{"compound": "rock-salt MgSe", "system": "(001) facet, 8.2 Å film", "method": "r²SCAN", "ionization potential [eV]": 5.62}
{"compound": "Al2CrMnO4Cl4", "space_group": "No. 42", "method": "r2SCAN+rVV10", "net moment [μB per atom]": 0.58}